r²SCAN gives Al substituting for Ir at the Σ5 (310)[001] symmetric tilt grain boundary in IrAl with the CsCl structure (substituting on the most compressed Ir site, one antisite atom per 0.85 nm²) (remark: not checked against measurements) a segregation energy from a substitutional site in bulk IrAl (negative if bound) of -0.31 eV.
GGA-PBEsol predicts that Ir substituting for Al at the metastable form of the coincidence interface of IrAl(110) with O-terminated α-quartz SiO2(0001) (one antisite in an interface area of 1.27 nm², surface-cell ratio 10:6, relative rotation 0°, mismatch accommodated in SiO2 (1.4%, -0.6%)) (remark: not checked against measurements; an idealized interface, with no sites tried inside the SiO2; the partner has distorted; the clean interface may be only metastable) has a segregation energy from a substitutional site in bulk IrAl (negative if bound) (most stable site) of -1.16 eV.